Compound & Space group & System & Method & Result \\
\hline
Hf3Ti3NiAl2 & Amm2, orthorhombic & - & LDA & average DOS within approximately ±0.4 eV of the Fermi level 1.006 states/eV per atom \\
ordered In0.75Ga0.25As & P-43m, cubic & neutral antisite In on the As sublattice, 32-atom cell, from the pure elements & PBE & defect formation energy 2.12 eV \\